Within r2SCAN+rVV10, an F atom (bonded to Ir of the surface) of adsorbed atomic F on (2×2) phase of fcc-site O on Ir(111) at 1/4 ML coverage (surface concentration Γ = 0.98 nm⁻²) is found to have a F–Ir(surf) bond length of 1.94 Å and a vertical position with respect to the top non-H surface atom prior to adsorption of 0.7 Å.